{"formula": "diamond cubic Si", "sg": "Fd-3m", "case": "B on Si's site next to a vacancy of Si, charge -1, C3v symmetry, local vibrational mode: the only one, 2-fold degenerate", "xc": "HSE06 at r2SCAN's lattice", "remark": "the ground state's spin is unsure", "harmonic wavenumber (64-site cell) [cm-1]": 699}
{"formula": "α-cristobalite SiO2(101) with 4.9 single silanols per nm²", "case": "band of the O-H stretch of OH bonded to Hf (the highest in wavenumber of 3 such; one mode per cell) at the reacting site before the step Hf-O-H* + SiH3(NiPr2) → Hf-O-SiH3* + HNiPr2 (earlier: HfCl4 binds at O-H and loses Cl as HCl, then H2O replaces the grafted group's Cl with OH, releasing HCl (three times)), 1.6 nm² cell", "xc": "DFT (PBEsol)", "remark": "such values missed their lab check in r2SCAN+rVV10", "harmonic wavenumber [cm-1]": 3828}